Computed values

At the v2-sregTM level, SiSe₂F₅ (space group #12) (+1.5% shear, axes [100] and [010]) shows a N(E) within ~0.2 eV of E_F of 0.116 states/eV per atom.
According to DFT-PBEsol, the copper cadmium aluminum telluride CuCdAlTe₃ (space group #8) (remark: doubtful) has a direction-averaged optical dielectric constant of 10.16 and a static refractive index n(0) averaged over directions of 3.188.
At the PET-OMat-S+D3(BJ) (machine-learned potential) level, Al4AsP3 (space group Amm2) shows an isotropic shear modulus μ (Hill approximation) of 44.66 GPa, an aggregate Young's modulus Y (VRH) of 113.8 GPa, a Poisson's ratio (Hill) of 0.274, a Vickers hardness H_V from an empirical formula of 6.744 GPa, a longitudinal acoustic velocity (polycrystalline average) of 7.230 km s⁻¹ and an isotropic aggregate V_S of 4.033 km s⁻¹.
According to DFT (r2SCAN), the Mn-Au-Ga compound MnAu₂Ga (space group #225) (+2.4% strain applied along the [110] axis) has a cell volume per atom of 16.4 Å³ per atom.